Q: What does RPBE//rev-vdW-DF2 give for the reaction SiCl4* → SiCl3* + Cl* on Ni-terminated δ-Ni2Si(100) (axes b < a < c) precovered with 5.7 Cl per nm² (1.05 nm² cell) (remark: DFT didn't follow the whole path; the reactant is unbound in this method, so this means little)?
A: The forward activation barrier from the adsorbed reactant is 1.26 eV.

Task: estimate the HSE06 hybrid DFT result for F_i defect in amorphous In-Ga-Zn oxide, cation ratio In:Ga:Zn = 1:1:2 (at a site where it rests at charge -1 as a fluoride ion, with F bonded to Zn at 2.01 Å, In at 2.15 Å, Fermi level at the conduction band minimum, against ½F2) (remark: a learned potential made the glass; not checked against measurements; one site in one model; includes a lasting rearrangement of the glass).
Answer: ΔEf (charge -1) -3.56 eV

Task: estimate the HSE06 hybrid DFT result for K on Zn's site in ZnTe in F-43m (with the pure elements as reservoirs) (remark: not checked against measurements).
Answer: formation energy (EF = Eg/2) 1.14 eV, stable charge state q at midgap EF -1 e, formation energy in the 0 charge state with the Fermi level at the valence band maximum 1.85 eV and formation energy in the -1 charge state with the Fermi level at the valence band maximum 2.30 eV

Task: estimate the DFT (PBEsol) result for the band of the Si-O stretch of O bonded to Hf and Si (mixed with the motion of the slab's own bonds; one mode per cell) at the reacting site after the step O-H* + HfCl4 → O-HfCl3* + HCl on amorphous SiO2 with 4.1 OH per nm² (1.5 nm² cell) (remark: such values missed their lab check in r2SCAN+rVV10; one small patch, and a learned potential made the glass; the product may have lower forms).
Answer: ω_harm 1061 cm⁻¹

Task: estimate the optB86b-vdW on r2SCAN geometries result for Cd solute in IrSi in No. 62 (rich limits set by the pure elements or spontaneous vacancies, ignoring other compounds) (remark: not checked against measurements).
Answer: equilibrium activation energy for diffusion by the interstitial mechanism, relative to its most stable site (Ir-rich limit) 3.48 eV and equilibrium activation energy for diffusion by the interstitial mechanism, relative to its most stable site (Si-rich limit) 4.52 eV

Q: What does RPBE ΔSCF on r2SCAN+rVV10 geometries give for a C atom (in C9H15Pt; bonded to H, 2 C and Pt; one of 3 alike) of the adsorbed product of the step Pt(MeCp)Me3 → C9H15Pt* + H* (Pt(MeCp)Me3 dissociates at a C-H bond of the ring's methyl) on Pt(111)-(2×2)-O (θ = 1/4, fcc sites) (coverage 0.94 per nm²) (remark: not checked against measurements; the program warned about the relaxation's electronic state; the product may have lower forms)?
A: The core-level C 1s binding-energy shift (relative to C bonded to H, 2 C and Pt in gaseous Pt(MeCp)Me3, C-C 1.43 Å, C-Pt 2.33 Å, after adding the adsorbate-free surface's work function) is -0.09 eV.

Q: What does ωB97M-V/SMD//B3LYP-D4 give for the aqueous cleavage of the Si-O bond of SiF-O at a corner of the cube Si8O12, whose other corners bear H (a cluster model of SiO2) by HF with H3O⁺ (3 further explicit waters, etchant at 1 mol/L, its parts already together, associative path) (remark: this method missed its lab check)?
A: The relative Gibbs energy of the pre-reactive complex (25 °C, separated reactants as zero) is 35.1 kJ mol⁻¹, the Gibbs free energy difference ΔG at 25 °C of transition state 1 (Si-F formation accompanied by H transfer) with respect to the sum of the isolated reactants is 75.7 kJ mol⁻¹, the ΔG(separated reactants → intermediate adduct) at 25 °C is 60.0 kJ mol⁻¹, the ΔG‡ of the second TS (Si–O scission with H transfer, 25 °C) measured from the separated reactants is 63.3 kJ mol⁻¹ and the ΔG of the product complex vs. separated reactants (25 °C) is 22.4 kJ mol⁻¹.

Q: What does PBEsol on HSE06 geometries give for the N-Ta pair (N(O)–Ta(Hf)) in HfO2 in No. 29 (charge +1, spin 1/2, on the O site with 3 Hf at a mean 2.10 Å, about C1 symmetry, nucleus: O with 3 Hf at 2.03 to 2.16 Å, 2.68 Å from the atom with the most spin) (remark: the electron may be partly the host's own)?
A: The isotropic ¹⁷O HFCC is -9.37 MHz, the A_dip(¹⁷O) (A∥ = A_iso + 2A_dip) is -8.26 MHz, the ¹⁷O nuclear quadrupole coupling e²Qq/h is 1.65 MHz and the N↑ − N↓ in the atom's Voronoi cell is 0.051 electrons.

Task: estimate the ωB97X-D3(BJ) result for the pre-reaction complex of the gas-phase ligand exchange GaH(C2H5)2 + AlH3 → GaH2(C2H5) + AlH2(C2H5) (singlet).
Answer: relative entropy at 298 K and 1 bar (vs. separated reactants) -166.4 J/(mol K), bond length d_Ga–Al of the additional bond between the two reacting species 2.60 Å, Ga-Al Mayer bond order (extra bond between the reactants) 0.34, bond length d_H–Al of the additional bond between the two reacting species 1.73 Å, H-Al Mayer bond order (extra bond between the reactants) 0.53 and q_Hirshfeld (first reactant fragment) 0.07 e

Task: estimate the r2SCAN meta-GGA result for an O atom (bonded to 3 In and 1 Zn; 2.85 Å from the defect) at an O vacancy holding one H (charge +1; as H on metal; the missing O was bonded to 2 In and 1 Zn; nearest metals Zn at 1.9 Å, In at 2.2 Å, In at 2.5 Å, Zn at 3.2 Å and In at 3.2 Å) in amorphous In-Zn mixed oxide with a molar In-to-Zn ratio of 5:1 (remark: not checked against measurements; a learned potential made the glass; without the cell's charged background, about 0.2 eV higher per unit of positive charge; with the core hole its sign may differ).
Answer: initial-state contribution to the O 1s binding energy shift from the average over O atoms in the defect-free film 0.39 eV and initial-state contribution to the O 1s binding energy shift, referenced to the same atom with no defect present 0.05 eV

Q: What does HSE06 on r2SCAN+rVV10 geometries give for Pca2₁ HfO2 with an uncompensated oxygen-vacancy concentration of 3.12% of the O sublattice (clamped to the polar phase's (111) plane at 0% biaxial strain, in its own lowest orientation, Hf32O62 cell) (remark: not checked against measurements)?
A: The relative energy with respect to the ferroelectric Pca2_1 film is 0.0 meV per formula unit.

Q: What does LC-ωPBE-D3(BJ)/SMD//B3LYP-D4 give for the aqueous cleavage of the Si-O bond of Si(C2H5)(CH3)2-OSiH3 (a cluster model of a silylated oxide or low-k film) by acid hydrolysis with H3O⁺ (3 further explicit waters, etchant at 1 mol/L, direct path with no adduct) (remark: this method missed its lab check; probably too high, as the hydronium must stay beside the bond)?
A: The relative Gibbs energy of the pre-reactive complex (25 °C, separated reactants as zero) is 35.1 kJ mol⁻¹, the Gibbs energy at 25 °C of the activated complex (forming Si···O, breaking Si···O, transfer of 2 H) minus that of the isolated reactants is 101.5 kJ mol⁻¹ and the ΔG of the product complex vs. separated reactants (25 °C) is 53.1 kJ mol⁻¹.

Q: What does r2SCAN meta-GGA give for an O atom (neighbours Ga at 2.07 Å (which has 5 O), In at 2.15 Å (6 O), In at 2.23 Å (5 O), In at 2.30 Å (6 O)) in amorphous In-Ga oxide (In:Ga = 2:1) (defect-free, quenched sample 5) (remark: not checked against measurements; a learned potential made the glass)?
A: The initial-state contribution to the O 1s binding energy shift from the average over O atoms in the defect-free film is 0.37 eV.

Task: estimate the r2SCAN+rVV10 result for the etch step Cl2(g) → Cl (on 1 O) + Cl (on 2 Ga), with the surface's O-Ga formed (Cl2 breaking its Cl-Cl bond) on β-Ga2O3(010) (clean surface) (1.37 nm² cell) (remark: the surface is metastable, as it has a lower form; charges from the smooth valence density).
Answer: q_Bader(reacting Ga) at the TS 1.85 e and q_Bader(reacting O) at the TS -1.04 e

Q: What does HSE06 hybrid DFT give for an O vacancy near the interface of nitrided SiO2 on Si0.75Ge0.25(110) strained to Si (0.6 Å into the amorphous SiO2 from interface 1, at a site bonded to 2 Si, Fermi level at the VBM of Si0.75Ge0.25, against O2 molecules) (remark: one site in one model; not checked against measurements)?
A: The ΔEf, charge state 0 is 4.18 eV.

Q: What does r2SCAN-D4//ωB97X-D3(BJ) give for the gas-phase oxidative addition PtCl2(CO)2 + PH3 → PtH(PH2)Cl2(CO)2 (remark: the same calculation in ωB97M-V missed its lab check on transition metals' reaction enthalpies)?
A: The enthalpy of reaction at 298 K is 84.4 kJ mol⁻¹.

Q: What does RPBE//rev-vdW-DF2 give for Al(CH3)3* ⟶ Al(CH3)2* + CH3* on Al/Sc-terminated Al3Sc(111) with an acetylacetonate areal density of 2.5 per nm² (2.03 nm² cell, acac: acetylacetonate) (remark: this method puts whole depositions too far uphill; the layer rearranges into a higher form than its reference, and a lower one may exist)?
A: The energy of reaction with all species adsorbed separately is -0.76 eV.

Task: estimate the transition-state theory on rev-vdW-DF2//r2SCAN+rVV10 result for the etch step *Ga + *OH + HF(g) + NH3(g) → *Ga-F + H2O(g) + NH3(g) (HF turning OH into H2O, with NH3 as the proton's relay) on GaAs(110):OH,H (one OH per top Ga, one H per top As) (1.35 nm² cell) (remark: not checked against measurements; a lower path may exist; the products lie above the transition state; the surface is metastable, as it has a lower form).
Answer: log10 k (k in s⁻¹) at 25 °C, starting from the adsorbed state 8.2, log10 k (k in s⁻¹) at 250 °C, starting from the adsorbed state 9.8 and log10 k (k in s⁻¹) at 600 °C, starting from the adsorbed state 10.6

Q: What does r2SCAN+rVV10//rev-vdW-DF2 give for CuI adsorbed on the H-precovered Al-terminated θ-CuAl2(001) surface (19.2 H atoms/nm²) (1.46 nm² cell) (remark: the same calculation in rev-vdW-DF2 missed its lab check on clean surfaces)?
A: The E_ads (negative if bound) is -4.02 eV and the weakening of adsorption relative to the clean surface (positive if weaker) is -0.52 eV.

Task: estimate the r2SCAN meta-GGA result for the (10-10) surface of Ni2Al3 in P-3m1 (D513 structure, 17.3 Å slab, cut between atomic planes 1.16 Å apart, with Al outermost on one side and Ni and Al on the other, reconstructed in a cell of 6.30 × 6.30 Å at 101°, on the side cut with Ni and Al outermost, for the Ni atom 1.10 Å below the outermost atom).
Answer: net Bader charge -2.41 e and shortest nickel-aluminum distance 2.347 Å

Q: What does RPBE give for Sn at the Ir/TiN coincidence phase boundary with (111) planes facing each other and Ti-terminated TiN (one solute atom per 1.02 nm², matched at 16:13 surface cells, rotated by 13.9°, TiN strained by 0.8% and 0.8%) (remark: the same calculation in r2SCAN missed its lab check; an idealized interface, with no sites tried inside the TiN; the conductor would break within itself first)?
A: The Rice-Wang ΔW_sep per solute, solute retained on the cleaved TiN surface (< 0 embrittling) is -1.30 eV.

Task: estimate the PBEsol (partly with r2SCAN force constants) + T-matrix and Boltzmann transport result for a Sr substitutional on Zn (Sr(Zn)) in wurtzite ZnO in No. 186 (neutral, 1e20 defects/cm³) (remark: the same calculation in r2SCAN missed its lab check).
Answer: average inverse relaxation time for phonon-defect scattering at 1.5 THz (mass term only) 0.14 ns⁻¹, average inverse relaxation time for phonon-defect scattering at 2 THz (mass term only) 0.65 ns⁻¹, average inverse relaxation time for phonon-defect scattering at 3 THz (mass term only) 6.5 ns⁻¹ and average inverse relaxation time for phonon-defect scattering at 4 THz (mass term only) 5.4 ns⁻¹

Q: What does RPBE-D3//r2SCAN+rVV10 give for SiH2(NEt2)2 adsorbed on bare bixbyite In2O3(111) (coverage 0.56 per nm², intact) (remark: not checked against measurements; at best metastable, as a reacted form is lower in r2SCAN+rVV10)?
A: The adsorption energy E_ads (negative = exothermic) is -1.43 eV.

Task: estimate the r2SCAN on r2SCAN+rVV10 geometries result for a surface W atom (bonded to 10 W, and to Ti of the adsorbate; level with the adsorbate-free surface's top heavy atom; one of 2 alike) beside the adsorbed product of the step Ti(NMe2)3* → Ti(NMe2)2* + NMe2* (earlier: Ti(NMe2)4 dissociates at its bond to NMe2) on adsorbate-free W (110) facet (coverage 0.88 per nm²) (remark: the product may have lower forms).
Answer: Bader atomic charge q(W) in the electronic ground state -0.28 e, W Bader charge (core-hole state, incl. hole charge) -0.90 e and range (max − min) of W 4f7/2 shifts over like atoms in the initial-state approximation 0.11 eV